DFT results

Within HSE, the Cl$_{\mathrm{Se}}$ defect in Cu$_{2}$HgSiSe$_{2}$Te$_{2}$ [C2] (sublattice concentration 1/8) (remark: doubtful) is found to have a substitution energy of 0.61 eV. The Pb$_{\mathrm{Bi}}$ defect in Pd$_{6}$CuBi [P4/mmm] (sublattice concentration 1/4) was studied in BLYP (remark: doubtful: it includes the strain energy of another functional's geometry), where its substitution energy equals -0.02 eV. The Y$_{\mathrm{Sc}}$ defect (9-fold site) in Sc$_{4}$N$_{2}$Te$_{3}$ [Pnma] (sublattice concentration 1/16) was studied in HSE (remark: doubtful: it includes the strain energy of another functional's geometry), where its substitution energy equals -0.11 eV. The Al$_{\mathrm{Pt}}$ defect (next to 3 Pt and 3 Te) in mitrofanovite Pt$_{3}$Te$_{4}$ (sublattice concentration 1/12) was studied in GGA-PBEsol, where its substitution energy equals 0.32 eV. Hg substituting for Al (site 1 of 2) in Ba2Al3 [P-1] (1 in 18) was studied in vdW-DF2 (remark: doubtful: it includes the strain energy of another functional's geometry), where its substitution energy equals 0.25 eV. The Co$_{\mathrm{Cu}}$ defect in CsCu$_{4}$S$_{3}$ [P4/mmm] (sublattice concentration 1/16) was studied in LDA (remark: doubtful: it includes the strain energy of another functional's geometry), where its substitution energy equals 0.34 eV. Within HSE, the S$_{\mathrm{Se}}$ defect (next to 3 Cd and 1 Zn) in Cd$_{3}$ZnSe$_{2}$Te$_{2}$ [Pm] (sublattice concentration 1/8) (remark: doubtful: it includes the strain energy of another functional's geometry) is found to have a substitution energy of 0.03 eV. Within GGA-PBEsol, the Co$_{\mathrm{Cu}}$ defect in CsNpCuS$_{3}$ [Cmcm] (sublattice concentration 1/6) (remark: doubtful) is found to have a substitution energy of 0.23 eV. V substituting for Ta in Ta2RhC [R-3m] (1 in 14) was studied in GGA-PBEsol, where its substitution energy equals 0.20 eV. Within r2SCAN+SOC, the Cd$_{\mathrm{In}}$ defect in LaPdIn$_{4}$Ga$_{2}$ [P4/mmm] (sublattice concentration 1/16) (remark: doubtful: it includes the strain energy of another functional's geometry) is found to have a substitution energy of 0.07 eV. Li substituting for Pd (site 1 of 5) in Pd7Ag5 [Pmm2] (1 in 21) was studied in optPBE-vdW (remark: doubtful: it includes the strain energy of another functional's geometry), where its substitution energy equals -0.91 eV. Within PET-OMAD-S (machine-learned potential), the Pt$_{\mathrm{Ag}}$ defect in IrAg$_{2}$Zn$_{8}$ [Immm] (sublattice concentration 1/8) is found to have a substitution energy of -1.35 eV. Within HSE, the Cl$_{\mathrm{Se}}$ defect (site 4 of 4) in BeZn$_{3}$Se$_{4}$ [R3m] (sublattice concentration 1/16) (remark: doubtful: it includes the strain energy of another functional's geometry) is found to have a substitution energy of 1.92 eV. Within r²SCAN, the Pb$_{\mathrm{As}}$ defect (4-fold site) in CdAs$_{4}$ [P2$_{1}$/c] (sublattice concentration 1/24) is found to have a substitution energy of 0.66 eV. Within r²SCAN, the Ni$_{\mathrm{Co}}$ defect (next to 10 Co and 2 Nb) in NbCo$_{5}$ [C2/c] (sublattice concentration 1/30) (remark: doubtful) is found to have a substitution energy of -0.18 eV. Within r²SCAN, the Hf$_{\mathrm{Ti}}$ defect in TiVMo$_{2}$O$_{6}$ [R3] (sublattice concentration 1/4) (remark: doubtful: two programs disagree under PBEsol) is found to have a substitution energy of -0.72 eV. Within HSE, the Pb$_{\mathrm{Bi}}$ defect (site 2 of 2) in a sheet of SnGeBi$_{4}$Te$_{8}$ (sublattice concentration 1/8) (remark: doubtful: it includes the strain energy of another functional's geometry) is found to have a substitution energy of 0.10 eV. Within optB88-vdW, the Au$_{\mathrm{Nb}}$ defect in Nb$_{2}$C [P$\bar{3}$m1] (sublattice concentration 1/18) (remark: doubtful: it includes the strain energy of another functional's geometry) is found to have a substitution energy of 2.13 eV. The Sn$_{\mathrm{Al}}$ defect in Cu$_{2}$GaAlTe$_{4}$ [I$\bar{4}$] (sublattice concentration 1/4) was studied in LDA (remark: doubtful: it includes the strain energy of another functional's geometry), where its substitution energy equals 1.39 eV. The Na$_{\mathrm{Si}}$ defect (site 2 of 3) in open-framework Si (Si24) (sublattice concentration 1/36) was studied in BEEF-vdW (remark: doubtful: it includes the strain energy of another functional's geometry), where its substitution energy equals 2.88 eV. Within PET-OMAD-S (machine-learned potential), the As$_{\mathrm{Si}}$ defect (site 2 of 3) in VNi$_{2}$Si$_{3}$ [R3m] (sublattice concentration 1/12) is found to have a substitution energy of 0.93 eV. The C$_{\mathrm{P}}$ defect (site 2 of 2) in Al$_{3}$P$_{2}$As [P2$_{1}$] (sublattice concentration 1/16) was studied in r2SCAN+D3(BJ)-ATM (remark: doubtful), where its substitution energy equals 2.58 eV. The Nb$_{\mathrm{Mo}}$ defect in MoFeIr$_{6}$ [P4/mmm] (sublattice concentration 1/4) was studied in PET-OMat-S (machine-learned potential) (remark: not the ground state), where its substitution energy equals -0.85 eV. The Sn$_{\mathrm{In}}$ defect in Hf$_{3}$InN [Cmcm] (sublattice concentration 1/6) was studied in GGA-PBEsol, where its substitution energy equals -0.50 eV. The In$_{\mathrm{Sn}}$ defect in Ta$_{5}$VSn$_{2}$ [P$\bar{4}$m2] (sublattice concentration 1/8) was studied in MS1 (remark: doubtful: it includes the strain energy of another functional's geometry), where its substitution energy equals 0.82 eV. Within HSE, vanadium substituting for Sb in SnSb$_{2}$Te$_{4}$ [R$\bar{3}$m] (sublattice concentration 1/8) (remark: doubtful: it includes the strain energy of another functional's geometry) is found to have a substitution energy of -1.46 eV. The Na$_{\mathrm{Zr}}$ defect in WC-type ZrTe (sublattice concentration 1/18) was studied in PET-OMAD-S (machine-learned potential), where its substitution energy equals 0.79 eV. Within r²SCAN, the Zn$_{\mathrm{Mg}}$ defect (10-fold site) in BaMg$_{9}$Al$_{3}$ [C2/m] (sublattice concentration 1/36) is found to have a substitution energy of -0.23 eV. Within HSE, Hf substituting for V (site 1 of 2) in CaZrV2O8 [I-4m2] (1 in 6) is found to have a substitution energy of 1.90 eV. Within PET-OMat-S (machine-learned potential), the Bi$_{\mathrm{Pt}}$ defect in L12-ordered CrPt$_{3}$ (sublattice concentration 1/24) is found to have a substitution energy of 1.33 eV. The P$_{\mathrm{B}}$ defect in hR24-WB$_{3}$ (sublattice concentration 1/24) was studied in HSE (remark: doubtful: it includes the strain energy of another functional's geometry), where its substitution energy equals 2.76 eV. The Li$_{\mathrm{Mg}}$ defect (14-fold site) in Mg$_{8}$YZn$_{4}$ [I4/mmm] (sublattice concentration 1/32) was studied in r²SCAN (remark: doubtful), where its substitution energy equals -0.05 eV.